Simulation summary

According to the study of a defect (r2SCAN+rVV10, against HSE06's band edges), P on S's site in ZnIn4P4S (R3m) has an energy of formation of the defect with the Fermi energy at the gap centre, in the growth limit that favours it of -0.17 eV.
According to DFT (r2SCAN), Ta11Li60PO60 (C2/m) has a formation energy from the elements of -2.50 eV atom⁻¹.